crystal & symmetry & case & theory & result \\
\hline
Pd3IrTe6 & Cm & - & MACE-MPA-0 (machine-learned potential) & lowest zone-centre optic mode frequency (negative when imaginary) 17.63 cm-1 \\
AlPS2Se2 & P1, #1 & - & PET-OMat-S (machine-learned potential) & ΔEf -0.5 eV/atom \\
Sc2IrCoGa4 & Amm2, #38 & ε_biax = +1% in the (001) plane & BLYP & DOS near EF (about ±0.2 eV) 0.688 states/eV per atom \\
Zr2SiC & P63/mmc & on the lattice of Zr2GaC & r2SCAN meta-GGA & DOS near EF (about ±0.2 eV) 0.350 states/eV per atom \\